Task: estimate the DFT (PBEsol) result for InAl2As3 in P3m1.
Answer: mean atomic volume 24.6 Å³/atom

Q: What does MACE-MPA-0 (machine-learned potential) give for PbCdTe2 in R-3m?
A: The mean atomic volume is 31.9 Å³/atom.